DFT results

SevenNet-l3i5 (machine-learned potential) gives monoclinic Pb2ZrSnO6 (#6) (remark: without LO-TO splitting) a highest Γ-point phonon frequency of 660 cm^-1.
PET-OMAD-S (machine-learned potential) predicts that tetragonal MgHg2Be2Se5 (#119) (remark: without LO-TO splitting) has a highest Γ-point phonon frequency of 507 cm^-1.
SevenNet-0 (machine-learned potential) gives orthorhombic NbWRu2Rh2 (#44) (remark: without LO-TO splitting) a highest Γ-point phonon frequency of 335 cm^-1.
MACE-MPA-0+D3(BJ) (machine-learned potential) gives orthorhombic LiO2Br (#63) (remark: without LO-TO splitting) a highest Γ-point phonon frequency of 663 cm^-1.
PET-MAD-S 1.6 (machine-learned potential) predicts that BaPd3Ge (I4mm) (remark: without LO-TO splitting) has a highest Γ-point phonon frequency of 228 cm^-1.
MACE-MPA-0 (machine-learned potential) predicts that PdNiCuSn (Pmmm) (+2.4% shear strain between [001] and [010]) (remark: without LO-TO splitting) has a highest Γ-point phonon frequency of 205 cm^-1.
DFT (PBEsol) predicts that Ca2Ir2Al7Cd (P2/m) (remark: without LO-TO splitting) has a highest Γ-point phonon frequency of 470 cm^-1.
SevenNet-l3i5 (machine-learned potential) predicts that monoclinic ScTiTa2O8 (#3) (remark: without LO-TO splitting) has a highest Γ-point phonon frequency of 729 cm^-1.
SevenNet-l3i5 (machine-learned potential) predicts that tetragonal ordered Sc0.6Ga0.4N (#119) (remark: without LO-TO splitting) has a highest Γ-point phonon frequency of 638 cm^-1.
SevenNet-0 (machine-learned potential) predicts that PbZrP2O8 (C2/m) (remark: without LO-TO splitting) has a highest Γ-point phonon frequency of 1116 cm^-1.
EAM (force field) predicts that cubic MgTaCo2 (#225) (remark: without LO-TO splitting) has a highest Γ-point phonon frequency of 372 cm^-1.
MACE-MPA-0 (machine-learned potential) predicts that orthorhombic TaTiCo3Al3 (#25) (remark: without LO-TO splitting) has a highest Γ-point phonon frequency of 377 cm^-1.